Computed values

Ru at the Σ13 (320)[001] symmetric tilt grain boundary in fcc Cu, substituting for Cu, 1.45 solute atoms per nm²; DFT-PBEsol (remark: the functionals differ on the solute's moment); moment on the Ru solute atom: 0.00 μB